monoclinic C2H4CdIN5 [P2_1/c] by r²SCAN+rVV10 -> conduction-band effective mass 0.83 m_e
RbLu(SO4)2 [P2/c] by r²SCAN -> conduction-band effective mass 0.52 m_e
triclinic NbV2O6 [P1] by r²SCAN+U -> conduction-band effective mass 5.40 m_e
Fr4NaCl5 [R-3m] by r²SCAN+rVV10 -> conduction-band effective mass 0.37 m_e
triclinic C12H14N10O [P-1] by r²SCAN+rVV10 -> conduction-band effective mass 3.90 m_e
trigonal K2NaRhH6 [P-3m1] by r²SCAN -> conduction-band effective mass 0.81 m_e
Rb2PuSnSe4 [P2/m] by r²SCAN+rVV10 -> conduction-band effective mass 7.00 m_e
trigonal TlPbBiCl6 [P-31c] by r²SCAN+rVV10 -> conduction-band effective mass 0.73 m_e
CmTiO3Cl [C2/m] by r²SCAN -> conduction-band effective mass 8.20 m_e
Rb4Cd3F10 [I4/mmm] by r²SCAN -> conduction-band effective mass 0.52 m_e
trigonal ZnBeS2 [P3m1] by r²SCAN -> conduction-band effective mass 0.52 m_e
triclinic C9H12ClCuN5O6 [P-1] by r²SCAN+rVV10 -> conduction-band effective mass 6.00 m_e
NaCuCdSe2 [P2/c] by r²SCAN -> conduction-band effective mass 0.33 m_e
rhombohedral lithium tetrafluoroberyllate [R-3] by r²SCAN -> conduction-band effective mass 0.77 m_e
monoclinic Zn4ZrTiO8 [C2/m] by r²SCAN -> conduction-band effective mass 1.20 m_e
orthorhombic FrTlS [Pnma] by r²SCAN+rVV10 -> conduction-band effective mass 0.45 m_e